{"formula": "S substitution for Si at the Si-terminated NiSi2(111) ∥ N-terminated TiN(111) CSL interface", "case": "most stable site, one solute atom per 0.88 nm², matched at 7:12 surface cells, rotated by 10.9°, TiN strained by -2.8% and -2.8%", "xc": "r2SCAN", "remark": "an idealized interface, with no sites tried inside the TiN", "d_min(S-Ni) at the S solute [angstrom]": 2.18, "d_min(S-Si) at the S solute [angstrom]": 2.31, "d_min(S-N) at the S solute [angstrom]": 2.94, "Bader charge of solute S [e]": -0.85, "Voronoi volume of the S solute [Å^3]": 13.9}